Computed values

compound; space group; method; remark; theoretical lowest direct band-gap energy E_dir [eV]; observed
Zn₂SeTe; R3m, no. 160; mBJ; -; 1.886; ZnSe0.5Te0.5 (alloy, F-43m): band gap 2.3 eV
Ge₂BiSbTe₅; R3m, no. 160; PBE0; doubtful: the step to a band edge, which was taken from another method's bands, may not hold here; 0.665; -